Computed values

gas-phase dissociative ionization e⁻ + AlMe2(OH2) → AlMe2⁺ + H2O + 2 e⁻
functional: ωB97M-V//ωB97X-D3(BJ)
remark: not checked against measurements
reaction threshold energy from thermochemistry at 0 K: 6.49 eV

reaction FeI(CO)2(g) + e⁻ → Fe(CO)2(g) + I⁻(g)
functional: CCSD(T)//ωB97X-D3(BJ)
remark: not checked against measurements; spin-contaminated
reaction threshold energy from thermochemistry at 0 K: -0.14 eV

gas-phase ion-pair formation e⁻ + BMe2(NH3) → BMe2⁻ + NH3⁺ + e⁻
functional: CCSD(T)//ωB97X-D3(BJ)
remark: not checked against measurements
reaction threshold energy from thermochemistry at 0 K: 10.79 eV

process e⁻ + RhBr(CO) → RhBr⁻ + CO (DEA, gas phase)
functional: r2SCAN-D4//ωB97X-D3(BJ)
remark: not checked against measurements
reaction threshold energy from thermochemistry at 0 K: 0.61 eV

the gas-phase dissociative ionization e⁻ + RhH(PF3)4 → RhH(PF3)3 + PF3⁺ + 2 e⁻
functional: B2GP-PLYP-D3(BJ)//ωB97X-D3(BJ)
remark: not checked against measurements
reaction threshold energy from thermochemistry at 0 K: 12.79 eV

gas-phase ion-pair formation e⁻ + BH2(OEt) → BH2⁻ + OEt⁺ (rearranged) + e⁻
functional: PBE0-D3(BJ)//ωB97X-D3(BJ)
remark: not checked against measurements; a ground state's spin is unsure
reaction threshold energy from thermochemistry at 0 K: 11.78 eV

gas-phase dissociative electron attachment e⁻ + SnMe2I2 → SnMe2I⁻ + I
functional: r2SCAN-D4//ωB97X-D3(BJ)
remark: not checked against measurements
reaction threshold energy from thermochemistry at 0 K: 0.39 eV

reaction IrF3(OH)(g) + e⁻ → IrF2(OH)(g) + F⁻(g)
functional: CCSD(T)//ωB97X-D3(BJ)
remark: not checked against measurements
reaction threshold energy from thermochemistry at 0 K: 0.34 eV

gas-phase dissociative electron attachment e⁻ + ZrCpBr2 → ZrBr2 + Cp⁻
functional: B2GP-PLYP-D3(BJ)//ωB97X-D3(BJ)
remark: not checked against measurements
reaction threshold energy from thermochemistry at 0 K: 3.12 eV

dissociative electron ionisation of an isolated ZnH(NiPr2) molecule into Zn(NiPr2)⁺, atomic hydrogen and 2 outgoing electrons
functional: ωB97M-V//ωB97X-D3(BJ)
remark: not checked against measurements; a ground state's spin is unsure
reaction threshold energy from thermochemistry at 0 K: 10.52 eV

gas-phase dissociative ionization e⁻ + C2HF3 → CHF=CF⁺ + F + 2 e⁻, parent molecule: trifluoroethylene
functional: ωB97M-V//ωB97X-D3(BJ)
remark: a ground state's spin is unsure
reaction threshold energy from thermochemistry at 0 K: 15.16 eV

gas-phase dissociative ionization e⁻ + SnEt2Cl2 → SnEtCl2 + C2H5⁺ + 2 e⁻
functional: ωB97M-V//ωB97X-D3(BJ)
remark: not checked against measurements
reaction threshold energy from thermochemistry at 0 K: 10.70 eV